Within GFN1-xTB (tight binding), trigonal Nb<sub>3</sub>PtS<sub>8</sub> (space group P-3m1) (remark: doubtful: the cell and its end members may not have kept one structure) is found to have an energy of mixing from PtS2 and NbS2 in the P-3m1 structure of -52.30 meV/atom.